Computed values

BaAgScS3 (P21/m) by r2SCAN + spin-orbit coupling (remark: The undoped crystal's own electrons and holes change the coefficient by 10 μV/K or more up to 10¹⁸ per cm³ at 900 K, and the second set's often at heavier doping and lower temperature too. Those values hang on the gap, and on giving electrons and holes the same relaxation time. r2SCAN usually makes a gap too narrow. HSE06 gives these bands a gap of 1.66 eV) -> intrinsic thermopower at 600 K -268 μV K⁻¹, intrinsic thermopower at 900 K -225 μV K⁻¹